DFT results

crystal & space group & method & heat of formation [eV atom⁻¹] \\
\hline
GdDyCu$_2$O$_4$ & P$\bar{3}$m1 & r²SCAN & -2.55 \\